- AlGeNa (1 0 0) surface in P4/nmm, no. 129, 10.4 Å slab: PET-OMAD-S (machine-learned potential) E_surf 0.65 J/m2
- NiO (1 1 0) surface in Fm-3m, no. 225, 8.7 Å slab: SevenNet-0 (machine-learned potential) E_surf 1.98 J/m2
- B2CLaNi2 (1 0 0) surface in I4/mmm, no. 139, 5.7 Å slab: SevenNet-0 (machine-learned potential) E_surf 1.31 J/m2
- Ga2Al3Sb5 in C2, (100) surface, 4.9 Å film: PBEsol E_surf 0.87 J/m2